{"formula": "tetragonal Na2BeSnS4", "sg": "I-42m, #121", "xc": "r2SCAN meta-GGA", "magnetic moment per atom [μB/atom]": 0.00}
{"formula": "orthorhombic Y2Ga3Ge3", "sg": "Amm2, #38", "xc": "r2SCAN+rVV10", "magnetic moment per atom [μB/atom]": 0.00}